Calculated properties

crystal; space group; functional; ε_1 at 633 nm; imaginary part of the dielectric constant at a wavelength of 633 nm
InIr₆Ti₅; #65; r2SCAN meta-GGA; 16; 29
AuPd₂Se₃; #164; r2SCAN meta-GGA; -2.2; 31
Ni₉FeTa₂; #123; r2SCAN meta-GGA; 3.0; 36
NiCoCa; #74; r2SCAN meta-GGA; -7.9; 20
In₆Cu₆Y; #71; r2SCAN meta-GGA; 1.3; 28
CaCu5In7; Imm2; r2SCAN meta-GGA; -21; 29
ZnRh₅Mg₆; #71; r2SCAN meta-GGA; -10; 19
ZrPt2Ag; I4/mmm; r2SCAN meta-GGA; 9.1; 26
ZnPdRhZr; #119; r2SCAN meta-GGA; 3.7; 22
ordered NiIn₀.₅Ga₀.₅; #194; r2SCAN meta-GGA; 2.9; 15
MgAg2Zn3; C2/m; r2SCAN meta-GGA; -21; 20
Ir₂RhV; #40; r2SCAN meta-GGA; 12; 58